Calculations on ordered BeGe0.5Si0.5N2 (space group I-4) with the study of doping limits (r2SCAN, against HSE06's band edges) yield an EC − EF at the n-type doping limit of 1.28 eV and a p-type doping limit relative to the valence band maximum of 1.38 eV.

With r2SCAN+U, we obtain for Ca4Mn3SbO12 (space group P-1) an enthalpy of formation of -2.53 eV per atom.

With r²SCAN, we obtain for FePd15Se32 (space group P-1) (remark: the magnetic order is undecided) a total magnetic moment per atom of 0.04 μ_B/atom.

Calculations on the NaZn2F5(1 1 0) surface (space group Cmcm) with r2SCAN+rVV10 yield a VBM depth below vacuum of 7.48 eV.

With the study of adsorption in HSE06 (starting from r2SCAN+rVV10's structures), we obtain for the RbUCl6(11-20) surface (space group R-3) a CO adsorption energy (HSE06) of -0.01 eV.

Calculations on the CaCuZnGe2(1 0 3) surface (space group I-4m2) with r²SCAN yield a ΔE_ads(H2O) at the r²SCAN level of -0.74 eV, a ΔE_ads(NH3) at the r²SCAN level of -0.84 eV and an E_ads(H2O) − E_ads(NH3) (r2SCAN) of 0.097 eV.

With r²SCAN, we obtain for alpha-Bi2O3 an ε_elec from r2SCAN of 5.92.

Calculations on the Sc8Ni2Ru(2 0 1) surface (space group C2/m) with r²SCAN (remark: on (201), C next to Sc, H to Ni and Sc) yield a r2SCAN CH4* dissociation barrier of 0.65 eV, a r²SCAN barrier height Eb for dissociative chemisorption of gaseous CH4 of 0.473 eV, a r2SCAN energy of CH4 fragments coadsorbed on neighboring sites of -1.01 eV and a transition-state energy ETS for dissociative adsorption of CH4 (r²SCAN) of 0.47 eV.

With HSE06, we obtain for ordered AgAlSe1.5S0.5 (space group C2) a volume of 23.9 Å^3/atom.

With r²SCAN, we obtain for the cubic RuO4(2 2 1) surface a surface formation energy of 0.07 J/m².

Calculations on CuMg4O5 (space group I4/mmm) with r²SCAN (remark: the magnetic order is undecided) yield a maximum magnetic moment on an individual atom of 0.65 μ_B, a μ0M of 0.13 T, a Fermi-level spin polarization magnitude of 100 % and an energy advantage of parallel spin alignment over the best alternative arrangement of 0.0 meV per magnetic atom.

Calculations on KNaSiF6 (space group Pnma) with r2SCAN+rVV10, averaged at 300 K yield a direction-averaged hole mass of 9.09 m_e.

With r²SCAN, we obtain for the CuCdGaSe3(1 0 0) surface (space group Cm) (remark: may be polar) a surface formation energy of 0.47 J/m².

With r²SCAN, we obtain for interstitial cobalt in WCo7 (space group P-6m2) (remark: with one W atom pushed out of its site, with the framework broken) a single-atom cobalt binding energy in the host of -2.50 eV.

Calculations on Y3Ir3Al (space group Cmcm) with r²SCAN yield a bulk modulus K of 125 GPa.

Calculations on Bi8VSi7O28 (space group P1) with r²SCAN yield a D_calc of 6.37 g/cc, a ΔE vs. competing phases of 53 meV per atom and a cohesive energy of the solid of 5.29 eV per atom.

Experimentally, V3Ge (Pm-3n) has a formation enthalpy of -141.2 kJ/mol (cubic, 298 K). With PBEsol, we obtain for A15 V3Ge (space group Pm-3n) an enthalpy of formation of -0.39 eV per atom.

When ZnSb2O6 (P42/mnm) is measured, the density is 6.64 g/cm³ (ordonezite). Calculations on ordoñezite (ZnSb2O6) with r²SCAN yield a D_calc of 6.60 g/cc and a cohesive energy of the solid of 4.23 eV per atom.

With r2SCAN+rVV10, we obtain for ScTiN2 (space group R-3m) a modulus of rigidity of 196 GPa and a Young's modulus of 470 GPa.

Calculations on the Ho2NiSi3(0 1 2) surface (space group Fmmm) (spin-restricted) with r²SCAN yield a WF of 3.94 eV.

With r²SCAN, we obtain for Cs2HfAs2O8 (space group Pnma) a total magnetic moment per atom of 0.00 μ_B/atom.

With r²SCAN, we obtain for the ordered Mg0.25Zn0.75Te(1 1 0) surface (space group I-42m) a surface formation energy of 0.33 J/m².

Calculations on Cr8Ru (space group I4/mmm) with PBEsol yield a bulk modulus K of 250 GPa.

With HSE06's gap, shifted by Allen-Heine-Cardona theory (r2SCAN) and a learned potential's expansion (of a structure that only it relaxed), we obtain for CaSnO3 (space group Cmcm) a 300 K electronic band gap with lattice vibrations treated in r²SCAN of 3.59 eV.

With r²SCAN, we obtain for Ag4Al7 (space group C2/m) a modulus of rigidity of 42 GPa and a Young's modulus of 111 GPa.

With r²SCAN, we obtain for the (210) surface of Zn2SnO4 (space group P4122) a surface formation energy of 1.40 J/m².

Experimentally, Hg (solid, R-3m) has a work function of 4.46 eV (polycrystal, 173 K, photoemission). Calculations on the α-Hg(0001) surface (space group R-3m) with r2SCAN+rVV10 yield a WF of 4.67 eV.

With r²SCAN, we obtain for the B16As8P7N(1 2 1) surface (space group I-4) a surface formation energy of 1.79 J/m².

Calculations on the neutral nitrogen vacancy in Sc3ZrN4 (space group Cmmm) (in the nitrogen-rich limit) with r²SCAN yield an energy of formation of 4.40 eV.

With r2SCAN+rVV10, we obtain for Nb3SbTe3 (space group P21/m) a surface energy of the most stable facet and termination of 0.44 J/m² and a work function Φ for the most stable facet and termination of 4.87 eV.

Calculations on V5Te8 (space group C2/m) with r²SCAN yield an enthalpy of formation of -0.55 eV per atom.

Calculations on InNb3O9 (space group P21/m) with r²SCAN yield a volume of 12.0 Å^3/atom.